First-principles data

Within rev-vdW-DF2, YAsTe (No. 129) (under 1.5 GPa) is found to have a density of states within about 0.2 eV of the Fermi energy of 0.348 states/eV per atom.

Within HSE12, TiPtPd2 (P4/mmm) (on the lattice of HfPtPd2) (remark: doubtful: the average over energy may be far from the value at the Fermi level itself, and can even change the other way) is found to have a density of states within about 0.2 eV of the Fermi energy of 0.146 states/eV per atom.

Within MS-B86bl, Mn2PtGe (No. 123) is found to have a density of states within about 0.2 eV of the Fermi energy of 0.656 states/eV per atom, a mean Fermi velocity ⟨v_F⟩ of 2.896 10⁵ m/s, a spin polarization near E_F of -0.73 % and a highest spin moment of any atom of 2.838 μ_B.

Within HSE, InAl4N4Sb (No. 160) is found to have a density of states within about 0.2 eV of the Fermi energy of 0.083 states/eV per atom.

Within GGA-PBEsol, rock-salt InP (Fm-3m) (-2.25% uniaxial strain along [111]) is found to have a density of states within about 0.2 eV of the Fermi energy of 0.520 states/eV per atom, a mean Fermi velocity ⟨v_F⟩ of 7.447 10⁵ m/s, an E_strained − E_unstrained of 3.098 meV/atom and a uniaxial normal stress (compression negative) of -2.037 GPa.

RuAl5 (No. 47) was studied in r²SCAN+SOC, where its density of states within about 0.2 eV of the Fermi energy equals 0.371 states/eV per atom.

ZrTiSb2O (C2/m) was studied in GGA-PBEsol, where its density of states within about 0.2 eV of the Fermi energy equals 0.476 states/eV per atom.

Within TM, CaAg2Ge2 (No. 139) (in the unit cell of CaNi2Ge2) is found to have a density of states within about 0.2 eV of the Fermi energy of 0.234 states/eV per atom.